1. gaseous GeMe3(iPr), name: isopropyltrimethylgermane: CCSD(T)//ωB97X-D3(BJ) (remark: not checked against measurements) vertical ionization energy 9.37 eV, adiabatic ionization energy 8.36 eV
2. gaseous MoCl5(py), name: pentachloro(pyridine)molybdenum: ωB97M-V//ωB97X-D3(BJ) (remark: not checked against measurements; far from the other functionals) vertical ionization energy 8.88 eV, adiabatic ionization energy 8.72 eV, adiabatic electron affinity 4.05 eV, anion vertical detachment energy 4.20 eV